At the r2SCAN level, Pd6AlSn2 in P-62m shows a bulk modulus B_0 of 143 GPa.
At the r2SCAN level, Ni6Ge2As in P-62m shows a bulk modulus B_0 of 180 GPa.
At the r2SCAN level, TaRh5Al4 in P4/mmm shows a bulk modulus B_0 of 226 GPa.
According to r2SCAN+rVV10, C4H2KN5O6 in P2_1/c has a bulk modulus B_0 of 22 GPa.
At the r2SCAN level, CuGeAsSe in R3m shows a bulk modulus B_0 of 70 GPa.
At the r2SCAN+rVV10 level, Cu2InAlTe4 in I-42m shows a bulk modulus B_0 of 56 GPa.
According to r2SCAN, Sc7Ag2Te2 in Imm2 has a bulk modulus B_0 of 73 GPa.
According to r2SCAN, Mg2V2O7 in C2/m has a bulk modulus B_0 of 114 GPa.